Calculations on SnNbSe2 (P-6m2) with r²SCAN yield a mean interband ε″ (800–2500 nm) of 12.
With r²SCAN, we obtain for ThMgGe2 (I4/mmm, no. 139) a mean interband ε″ (800–2500 nm) of 29.